First-principles data

## Ag$_{9}$Li$_{7}$Pt$_{2}$Sn$_{6}$ (Pmm2)
r2SCAN results
density: 8.41 g/cm³
energy above competing phases: 31 meV/atom
cohesive energy: 3.13 eV/atom
states at Fermi level: 0.26 per eV per atom

## NH4TlGe2Cl6 (Pc)
r²SCAN+rVV10 results
density: 3.30 g/cm³
energy above competing phases: 9 meV/atom
cohesive energy: 3.22 eV/atom

## Cl$_{6}$LuTl (R$\bar{3}$)
r2SCAN results
density: 4.63 g/cm³
cohesive energy: 3.45 eV/atom

## Al$_{2}$NiO (P$\bar{4}$m2)
r2SCAN results
density: 4.36 g/cm³
cohesive energy: 5.13 eV/atom
states at Fermi level: 0.341 per eV per atom